Simulation summary

SrPtP (P6$_{3}$/mmc, No. 194) by r2SCAN → average volume per atom 22 Å³/atom
La$_{2}$ReO$_{5}$ (I4/m, No. 87) by PBE → formation enthalpy -2.8 eV per atom
ThRu$_{2}$ (P6$_{3}$/mmc, No. 194) by PBEsol → net magnetic moment μ 0.0 μB per atom
ScHf$_{2}$V$_{3}$Al$_{3}$ (R$\bar{3}$m, No. 166) by r2SCAN → average volume per atom 17 Å³/atom
LiMnVCl$_{6}$ (P312, No. 149) by PBEsol+U (remark: relaxed again to a c axis 8% longer than its try's) → low-frequency dielectric constant 6
Hf$_{2}$TcOs (Fm$\bar{3}$m, No. 225) by PBEsol → crystal density 16.00 g/cm3, electronic density of states at the Fermi level N(E$_{F}$) 0.76 per eV per atom
ordered AuI$_{0.25}$Cl$_{1.75}$ (P1, No. 1), start: r²SCAN by GW (G₀W₀@r2SCAN) → computed bandgap 2.2 eV
Y$_{3}$Zr$_{7}$Si$_{8}$ (P$\bar{6}$2m, No. 189) by r2SCAN → net magnetic moment μ 0.0 μB per atom